Computed values

- wurtzite AlN [P63mc], Ca on Al's site next to Zn on Al's site, charge +1, spin 3/2, about Cs symmetry, nucleus: Al with 4 N at 1.86 to 1.89 Å, 3.97 Å from the atom with the most spin, mean of 2 alike: DD-PBE0 on HSE06 geometries (remark: a state with opposed spins is lower; the ground state is unsure; the isotropic part lacks core polarization) isotropic hyperfine parameter a for ²⁷Al -8.29 MHz, ²⁷Al dipolar hyperfine coupling b (A<sub>∥</sub> = a<sub>iso</sub> + 2b) 0.26 MHz